| compound | space group | theory | birefringence value (Δn) at λ = 285 nm | real refractive index (285 nm) | theoretical absorption onset offset E$_{onset}$ − E$_{g}$ [eV] |
|---|---|---|---|---|---|
| cubic CaTa$_{2}$O$_{6}$ | - | an independent-particle absorption spectrum (r²SCAN, shifted to G0W0's gap) | 0.000 | 2.45 | 0.16 |
| Ba2InO3Cl | P4/nmm | an independent-particle absorption spectrum (r²SCAN, shifted to G0W0's gap) | 0.013 | 2.11 | 0.69 |
| LiTaMoO$_{6}$ | P$\bar{4}$2$_{1}$m, no. 113 | an independent-particle absorption spectrum (r²SCAN, shifted to G0W0's gap) | 0.183 | 2.70 | 0.62 |